According to rev-vdW-DF2, SiAsS (P-1, no. 2) has a density of 3.24 g/cm³ and an energy above competing phases of 58 meV/atom.
At the r2SCAN level, MnAl2Si (P4/nmm) shows a density of 4.30 g/cm³, an energy above competing phases of 108 meV/atom, a cohesive energy of 3.91 eV/atom and a states at Fermi level of 0.36 per eV per atom.
According to r2SCAN, ScHf4Ti2N8 (C2/m, no. 12) has a density of 9.29 g/cm³, an energy above competing phases of 26 meV/atom, a cohesive energy of 7.10 eV/atom and a states at Fermi level of 0.23 per eV per atom.
At the r2SCAN level, Rh2CoAl (Fm-3m, no. 225) shows a density of 9.32 g/cm³, a cohesive energy of 5.33 eV/atom and a states at Fermi level of 0.821 per eV per atom.
According to r2SCAN+rVV10, SrBeSi (P63/mmc, no. 194) has a density of 3.22 g/cm³, an energy above competing phases of 44 meV/atom, a cohesive energy of 3.89 eV/atom and a states at Fermi level of 0.22 per eV per atom.
According to r2SCAN, Zn2Ga2S5 (P1, no. 1) has a density of 3.85 g/cm³ and a cohesive energy of 3.47 eV/atom.
According to r2SCAN+U, CrTaMo2O10 (P21/m, no. 11) has a density of 5.56 g/cm³.
At the r2SCAN level, Te2O5 (tellurium pentoxide) (P21, no. 4) shows a density of 5.62 g/cm³, an energy above competing phases of -9 meV/atom and a cohesive energy of 3.68 eV/atom. In experiments on it, the density is 5.69 g/cm³.
At the r2SCAN+rVV10 level, LiY2AgTe4 (P21, no. 4) shows a density of 5.65 g/cm³, an energy above competing phases of 26 meV/atom and a cohesive energy of 4.22 eV/atom.
According to r2SCAN+U, Ni2Mn5O12 (P2/m, no. 10) has a density of 4.74 g/cm³ and an energy above competing phases of 71 meV/atom.
At the r2SCAN+U+rVV10 level, Cu2CdO4 (I41/a, no. 88) shows a density of 6.84 g/cm³ and an energy above competing phases of -6 meV/atom.
At the HSE06 level, Sc23Ga7Sn2O48 (P1, no. 1) shows a density of 4.54 g/cm³.
At the r2SCAN level, TaNi6Te2 (Cmmm, no. 65) shows a density of 9.78 g/cm³, an energy above competing phases of 37 meV/atom, a cohesive energy of 4.70 eV/atom and a states at Fermi level of 0.56 per eV per atom.
According to r2SCAN, Nb5Ge4 (Pnma) has a density of 8.31 g/cm³, an energy above competing phases of 49 meV/atom, a cohesive energy of 5.74 eV/atom and a states at Fermi level of 0.57 per eV per atom.
At the HSEsol level, Cu11Hg6ZnSn5BTe24 (P1, no. 1) shows a density of 6.81 g/cm³.
According to r2SCAN+rVV10, YAl3Te6 (P-31c, no. 163) has a density of 3.74 g/cm³, an energy above competing phases of 27 meV/atom and a cohesive energy of 3.85 eV/atom.
At the r2SCAN level, Ag12Al5B (Amm2) shows a density of 8.22 g/cm³, an energy above competing phases of 188 meV/atom, a cohesive energy of 3.13 eV/atom and a states at Fermi level of 0.27 per eV per atom.
At the r2SCAN+rVV10 level, MgZn3Te4 (I-42m, no. 121) shows a density of 5.16 g/cm³, an energy above competing phases of 14 meV/atom and a cohesive energy of 2.75 eV/atom.
According to r2SCAN, VO2 (vanadium(IV) oxide) (C2/m, no. 12) has a density of 3.79 g/cm³, an energy above competing phases of 40 meV/atom, a cohesive energy of 6.05 eV/atom and a states at Fermi level of 0.16 per eV per atom. In experiments on VO2 (P21/c), the density is 4.65 g/cm³ (specific gravity) and the cohesive energy is 5.96 eV per atom (heats of formation).
At the HSE06 level, Zn7TlInGe7As16 (P1, no. 1) shows a density of 5.48 g/cm³ and an energy above competing phases of 21 meV/atom.
At the r2SCAN level, Pd3B2 (Ia-3, no. 206) shows a density of 8.86 g/cm³, an energy above competing phases of 174 meV/atom, a cohesive energy of 5.00 eV/atom and a states at Fermi level of 0.22 per eV per atom.
According to r2SCAN, YGeSb2 (Cmcm, no. 63) has a density of 6.14 g/cm³, a cohesive energy of 3.75 eV/atom and a states at Fermi level of 0.268 per eV per atom.
According to r2SCAN, MgNiGeO4 (Imma, no. 74) has a density of 5.23 g/cm³, an energy above competing phases of -10 meV/atom and a cohesive energy of 5.13 eV/atom.
According to r2SCAN, Zn3Rh2GeO8 (C2/m, no. 12) has a density of 6.66 g/cm³, an energy above competing phases of 0 meV/atom and a cohesive energy of 4.44 eV/atom.